Compound; Space group; System; Theory; Remark; Result; experiment
As2O6Sr(10-11) surface; P6_3/mcm, no. 193; top layer O, then O and As; DFT-r2SCAN; -; outer atoms move out from slab middle (O) 0.29 Å; -
C10H8Cl4O6Pb; C2/c, no. 15; nitrogen incorporated on the oxygen sublattice (NO), 8f (0.12, 0.09, 0.71); r2SCAN+rVV10 with HSE06 band edges; -; "zero phonon line (electron capture at charge 0) 2.75 eV; relaxation energy (electron capture at charge 0) 1.35 eV; mean phonon energy (electron capture at charge 0) 79 meV; classical barrier to nonradiative capture (electron capture at charge 0) 0.37 eV; emission peak if radiative (electron capture at charge 0) 1.40 eV; emission width at 300 K (electron capture at charge 0) 0.81 eV"; -
AsS2Sb2(100) surface; C2/m, no. 12; top layer Sb, then S and AsS; r2SCAN+rVV10; -; tensile surface stress averaged over directions -0.1 N/m; -
PdS4U2(111) surface; Fdd2, no. 43; top layer a half layer of U, then S and, on the other side, top layer a half layer of U, then PdS; DFT-r2SCAN; -; "mean surface energy 0.76 J/m²; mean tensile surface stress averaged over directions 0.2 N/m"; -
ordered GaAs0.75P0.25(100) surface; P-43m, no. 215; top layer a half layer of Ga, then 2 As, from the bulk band edges; DFT-r2SCAN; -; ionization energy 4.81 eV; -
Ba3P6Si4; P2_1/m, no. 11; phosphorus vacancy (VP), Wyckoff position 4f (0.29, 0.0, 0.18); DFT-HSE06; -; "transition level above valence band (+1/0) 1.08 eV; transition level below conduction band (+1/0) 0.00 eV"; -
O3TeTl2; P2_1/c, no. 14; chlorine incorporated on the oxygen sublattice (ClO), Wyckoff 4e, x = 0.11, y = 0.7, z = 0.34; r2SCAN+rVV10 with HSE06 band edges; further charges may be stable; "transition level above valence band (+1/-1) 2.41 eV; transition level below conduction band (+1/-1) 0.68 eV"; -
langasite-type Al3Ca3NbO14Si2; -; niobium vacancy (VNb); DFT-HSE06; -; "transition level above valence band (-1/-2) 2.81 eV; transition level below conduction band (-1/-2) 2.78 eV; transition level above valence band (-2/-4) 2.91 eV; transition level below conduction band (-2/-4) 2.69 eV; transition level above valence band (-4/-5) 3.22 eV; transition level below conduction band (-4/-5) 2.38 eV"; -
hexagonal La2O3; P-3m1, no. 164; interstitial arsenic atom (As_i), under the most favorable growth conditions for the defect; r2SCAN with HSE06 band edges; further charges may be stable; "formation energy with Fermi level at valence band top (charge -1) 7.54 eV; formation energy with Fermi level at valence band top (charge -2) 11.72 eV; formation energy with Fermi level at valence band top (charge -3) 14.91 eV"; -
PtSeTe; P3m1, no. 156; -; r2SCAN+rVV10; -; "calculated layer band gap 1.11 eV; calculated layer least direct gap 1.50 eV"; -
MnSb2Sc6(10-10) surface; P-62m, no. 189; top layer Sc, then Sb; DFT-r2SCAN; -; tensile surface stress averaged over directions 0.3 N/m; -
ClH2LuO2; Pnma, no. 62; -; DFT-HSE06; -; calculated layer band gap 5.73 eV; -
AlF3; Pm-3m; -; DFT-r2SCAN; -; "energy above hull 10 meV/atom; cohesive energy 5.42 eV/atom; density 3.00 g/cm³"; AlF3 (R-3c): cohesive energy 2067.5 kJ/mol, or 5.3571 eV per atom (298 K, standard enthalpy of atomisation), density 3.07 g/cm³ (288 to 298 K)
ordered Hg0.5Zn0.5Te; P-4m2, no. 115; neodymium incorporated on the mercury sublattice (NdHg); DFT-HSE06; 4f levels left out; "transition level above valence band (+1/0) 0.97 eV; transition level below conduction band (+1/0) 0.00 eV"; -
monoclinic O2Zr; P2_1/c, no. 14; tantalum-gallium pair (TaZr–GaZr); PBE0; -; "transition level above valence band (+1/0) 0.94 eV; transition level above valence band (0/-1) 5.21 eV"; -
ordered HgTe0.5S0.5(110) surface; P-4m2, no. 115; top layer a half layer of Hg, then TeS; r2SCAN+rVV10; -; outer atoms move out from slab middle (Hg) -1.36 Å; -
B4FeSc(100) surface; Pbam, no. 55; top layer B (out of ScFeB), then B, ScFe (out of ScFeB) and B; DFT-r2SCAN; -; surface energy 3.47 J/m²; -
O7SrV3(100) surface; Pnma, no. 62; top layer 2 O, then O, from the bulk band edges; r2SCAN+U; -; ionization energy 5.19 eV; -
NaCuTiS3; Pnma; Mg on Cu's site; r2SCAN with HSE06 band edges; -; "transition level above valence band (+1/0) 0.83 eV; transition level below conduction band (+1/0) 0.13 eV"; -
Co4Ir5(001) surface; Immm, no. 71; top layer a half layer of Ir, then Co2Ir; DFT-r2SCAN; -; tensile surface stress averaged over directions 1.8 N/m; -
ordered Hf0.5Zr0.5O2; Pc, no. 7; tantalum-strontium pair (TaHf–SrHf), ordered arrangement of the alloy atoms; DFT-HSE06; "some electrons of Sr_Hf–Ta_Hf(-5) may be the host's own; Sr_Hf–Ta_Hf(-5) may not be converged; some electrons of Ta_Hf(-3) may be the host's own"; binding energy (positive if they attract) (Sr_Hf(-2) + Ta_Hf(-3) → Sr_Hf–Ta_Hf(-5)) -0.62 eV; -
Nb4Si5V2; Ibam, no. 72; neutral silicon vacancy (Vac_Si), Si-rich chemical potentials, position 8j, (x, y, z) = (0.08, 0.57, 0); DFT-r2SCAN; -; "unrelaxed formation energy 2.68 eV; change of net moment 0.0 μB"; -
ThS3; P21/m; -; r2SCAN+rVV10; -; "layer electron affinity 4.06 eV; layer thickness between outermost nuclei 6.17 Å; layer spacing in the crystal 9.01 Å; shortest contact between layers 3.65 Å"; -
YRu4Sn6; I-42m; (101) surface, ending in half a plane of Sn over YSn; DFT-r2SCAN; -; work function 3.92 eV; -